First-principles data

Task: estimate the DFT-r2SCAN result for an In atom (neighbours O at 2.09, 2.14, 2.15, 2.18 and 2.31 Å; nearest metal Ga at 3.06 Å; 2.05 Å from the defect) at an O vacancy (charge +1; the missing O was bonded to 2 In and 1 Zn; nearest metals In at 2.0 Å, In at 2.1 Å, Zn at 2.1 Å, Ga at 2.9 Å and Zn at 3.4 Å) in amorphous InGaZnO4 (cooled at 3 K/ps) (remark: not checked against measurements; a learned potential made the glass; this method's Ga and In couplings were 30 to 70% too small in two measured radicals; the isotropic part lacks core polarization; this form is never the stable one in HSE06).
Answer: isotropic ¹¹⁵In HFCC 937 MHz, smallest-magnitude principal value of the ¹¹⁵In hyperfine tensor 905 MHz, ¹¹⁵In hyperfine coupling tensor principal component (intermediate in magnitude) 911 MHz and A$_{max}$(¹¹⁵In) (hyperfine principal value of largest magnitude) 994 MHz